Simulation summary

BEEF-vdW predicts that a MnPt2Al4(0001) slab (R-3m) (thickness t = 13.5 Å) (remark: doubtful: it includes the strain energy of another functional's geometry) has a surface energy per unit area of 1.49 J/m².
DFT-r2SCAN gives a (100) slab of Pd8Ag (film thickness ~8 Å, {110}-oriented with respect to the parent cubic axes, Co in place of the outermost Pd) a magnetic moment per atom of 0.88 μ_B/atom.